AgO2Pb in P4/mmm | MACE-MPA-0 (machine-learned potential) | elastic constant C44: 13.79 GPa | Poisson's ratio (Hill average): 0.318 | longitudinal speed of sound in a polycrystal: 3.638 km/s | transverse speed of sound in a polycrystal: 1.880 km/s | elastic Debye temperature: 249.7 K
BeMg3STe3 in R3m | PET-OMat-S (machine-learned potential) | elastic constant C44: 15.29 GPa | Poisson's ratio (Hill average): 0.324 | longitudinal speed of sound in a polycrystal: 4.226 km/s | transverse speed of sound in a polycrystal: 2.155 km/s | elastic Debye temperature: 235.9 K
AgPd5Se in P4/mmm | HSE06 hybrid DFT | elastic constant C44: 42.07 GPa | Poisson's ratio (Hill average): 0.363 | longitudinal speed of sound in a polycrystal: 4.329 km/s | transverse speed of sound in a polycrystal: 2.007 km/s | elastic Debye temperature: 266.2 K
Ta2NbIr in P42/mmc | SevenNet-l3i5 (machine-learned potential) | elastic constant C44: 30.83 GPa | Poisson's ratio (Hill average): 0.420 | longitudinal speed of sound in a polycrystal: 4.301 km/s | transverse speed of sound in a polycrystal: 1.596 km/s | elastic Debye temperature: 208.0 K
Pt3Y2Zn in R-3m | MACE-MPA-0 (machine-learned potential) | elastic constant C44: 29.65 GPa | Poisson's ratio (Hill average): 0.341 | longitudinal speed of sound in a polycrystal: 3.978 km/s | transverse speed of sound in a polycrystal: 1.953 km/s | elastic Debye temperature: 245.7 K
ScSi4TiZr4 in P4/m | PET-OMat-S (machine-learned potential) | elastic constant C44: 103.3 GPa | Poisson's ratio (Hill average): 0.240 | longitudinal speed of sound in a polycrystal: 6.595 km/s | transverse speed of sound in a polycrystal: 3.855 km/s | elastic Debye temperature: 483.1 K
GaAl3N2P2 in P3m1 | DFT (PBEsol) | elastic constant C44: 42.65 GPa | Poisson's ratio (Hill average): 0.304 | Vickers hardness (empirical estimate): 7.764 GPa | longitudinal speed of sound in a polycrystal: 7.475 km/s | transverse speed of sound in a polycrystal: 3.965 km/s | elastic Debye temperature: 531.7 K
AuIrSe2 in R-3m | PET-OMat-S (machine-learned potential) | elastic constant C44: 14.40 GPa | Poisson's ratio (Hill average): 0.360 | longitudinal speed of sound in a polycrystal: 3.629 km/s | transverse speed of sound in a polycrystal: 1.695 km/s | elastic Debye temperature: 199.8 K
PtAg3Zn4 in P4/mmm | SevenNet-l3i5 (machine-learned potential) | elastic constant C44: 16.44 GPa | Poisson's ratio (Hill average): 0.461
KBC in P-6m2 | PET-OMat-S (machine-learned potential) | elastic constant C44: 36.41 GPa | Poisson's ratio (Hill average): 0.194 | longitudinal speed of sound in a polycrystal: 8.922 km/s | transverse speed of sound in a polycrystal: 5.495 km/s | elastic Debye temperature: 795.3 K
CaCrO4 in I41/amd | r2SCAN meta-GGA | elastic constant C44: 34.39 GPa | Poisson's ratio (Hill average): 0.332 | longitudinal speed of sound in a polycrystal: 6.208 km/s | transverse speed of sound in a polycrystal: 3.115 km/s | elastic Debye temperature: 433.8 K
O6Si2Zr in P-31m | rigid-ion Morse (force field) | elastic constant C44: 178.9 GPa | Poisson's ratio (Hill average): 0.281 | longitudinal speed of sound in a polycrystal: 10.15 km/s | transverse speed of sound in a polycrystal: 5.601 km/s | elastic Debye temperature: 870.8 K
ordered Sc0.625Al0.375N in P4mm | PET-MAD-S 1.6 (machine-learned potential) | elastic constant C44: 193.6 GPa | Poisson's ratio (Hill average): 0.174 | longitudinal speed of sound in a polycrystal: 10.27 km/s | transverse speed of sound in a polycrystal: 6.451 km/s | elastic Debye temperature: 972.8 K
Ir6TaZr in P4/mmm | PET-MAD-S 1.6 (machine-learned potential) | elastic constant C44: 218.7 GPa | Poisson's ratio (Hill average): 0.207 | longitudinal speed of sound in a polycrystal: 5.039 km/s | transverse speed of sound in a polycrystal: 3.063 km/s | elastic Debye temperature: 407.1 K
As2SrZn2 in P-3m1 | PET-OMAD-S (machine-learned potential) | elastic constant C44: 29.69 GPa | Poisson's ratio (Hill average): 0.249 | longitudinal speed of sound in a polycrystal: 4.306 km/s | transverse speed of sound in a polycrystal: 2.489 km/s | elastic Debye temperature: 294.4 K
Ag3KSe4Zr in P-43m | HISS | elastic constant C44: 3.35 GPa | Poisson's ratio (Hill average): 0.400
AgAlCaLa in P4mm | HSE06 hybrid DFT | elastic constant C44: 29.80 GPa | Poisson's ratio (Hill average): 0.265 | longitudinal speed of sound in a polycrystal: 3.910 km/s | transverse speed of sound in a polycrystal: 2.210 km/s | elastic Debye temperature: 244.0 K
CdScZnZr in P4mm | MACE-MPA-0 (machine-learned potential) | elastic constant C44: 65.73 GPa | Poisson's ratio (Hill average): 0.315 | longitudinal speed of sound in a polycrystal: 4.208 km/s | transverse speed of sound in a polycrystal: 2.189 km/s | elastic Debye temperature: 267.5 K
SSbZr2 in R3m | MACE-MPA-0 (machine-learned potential) | elastic constant C44: 95.55 GPa | Poisson's ratio (Hill average): 0.280 | longitudinal speed of sound in a polycrystal: 5.510 km/s | transverse speed of sound in a polycrystal: 3.048 km/s | elastic Debye temperature: 368.6 K
MoRhTaW in P4mm | PET-OMat-S (machine-learned potential) | elastic constant C44: 84.66 GPa | Poisson's ratio (Hill average): 0.372 | longitudinal speed of sound in a polycrystal: 4.760 km/s | transverse speed of sound in a polycrystal: 2.149 km/s | elastic Debye temperature: 285.8 K
Gd3NSc in Pm-3m | DFT (PBEsol) | elastic constant C44: 43.53 GPa | largest spin moment on one atom: 6.998 μB | Poisson's ratio (Hill average): 0.265 | longitudinal speed of sound in a polycrystal: 4.040 km/s | transverse speed of sound in a polycrystal: 2.284 km/s | elastic Debye temperature: 265.6 K
Ni3Rh in Pm-3m | HSE06 hybrid DFT | elastic constant C44: 179.6 GPa | largest spin moment on one atom: 1.117 μB | Poisson's ratio (Hill average): 0.280 | longitudinal speed of sound in a polycrystal: 5.543 km/s | transverse speed of sound in a polycrystal: 3.066 km/s | elastic Debye temperature: 445.1 K
NiRhScSi2 in I-4m2 | SevenNet-l3i5 (machine-learned potential) | elastic constant C44: 44.30 GPa | Poisson's ratio (Hill average): 0.363 | longitudinal speed of sound in a polycrystal: 6.056 km/s | transverse speed of sound in a polycrystal: 2.810 km/s | elastic Debye temperature: 383.5 K
CaIrP in P-6m2 | PET-OMat-S (machine-learned potential) | elastic constant C44: 33.50 GPa | Poisson's ratio (Hill average): 0.315 | longitudinal speed of sound in a polycrystal: 4.691 km/s | transverse speed of sound in a polycrystal: 2.436 km/s | elastic Debye temperature: 299.4 K
AlAuV in P6_3/mmc | SevenNet-l3i5 (machine-learned potential) (remark: not the ground state) | elastic constant C44: 48.37 GPa | Poisson's ratio (Hill average): 0.360 | longitudinal speed of sound in a polycrystal: 4.722 km/s | transverse speed of sound in a polycrystal: 2.206 km/s | elastic Debye temperature: 297.6 K
AlIn2Y in P4/mmm | HSE12s | elastic constant C44: 35.86 GPa | Poisson's ratio (Hill average): 0.255 | longitudinal speed of sound in a polycrystal: 4.260 km/s | transverse speed of sound in a polycrystal: 2.442 km/s | elastic Debye temperature: 284.6 K
Ru5Si4Ta in P4/mmm | SevenNet-0 (machine-learned potential) | elastic constant C44: 54.58 GPa | Poisson's ratio (Hill average): 0.402 | longitudinal speed of sound in a polycrystal: 5.916 km/s | transverse speed of sound in a polycrystal: 2.395 km/s | elastic Debye temperature: 340.1 K
Ca2AuIn in P4/mmm | PET-MAD-S 1.6 (machine-learned potential) | elastic constant C44: 31.88 GPa | Poisson's ratio (Hill average): 0.270 | longitudinal speed of sound in a polycrystal: 3.468 km/s | transverse speed of sound in a polycrystal: 1.947 km/s | elastic Debye temperature: 218.1 K
Ga2LaMgNi2 in P-3m1 | PET-OMat-S (machine-learned potential) | elastic constant C44: 36.03 GPa | Poisson's ratio (Hill average): 0.304 | longitudinal speed of sound in a polycrystal: 4.502 km/s | transverse speed of sound in a polycrystal: 2.388 km/s | elastic Debye temperature: 301.6 K
ILaPt in P-3m1 | MACE-MPA-0+D3(BJ) (machine-learned potential) | elastic constant C44: 8.53 GPa | Poisson's ratio (Hill average): 0.349
S2Se4Ti2Zr in P3m1 | HSE06+D3(BJ) | elastic constant C44: 22.35 GPa | Poisson's ratio (Hill average): 0.196
MgSnCl6 in R-3 | MACE-MPA-0 (machine-learned potential) | elastic constant C44: 18.98 GPa | Poisson's ratio (Hill average): 0.109 | longitudinal speed of sound in a polycrystal: 3.367 km/s | transverse speed of sound in a polycrystal: 2.230 km/s | elastic Debye temperature: 247.3 K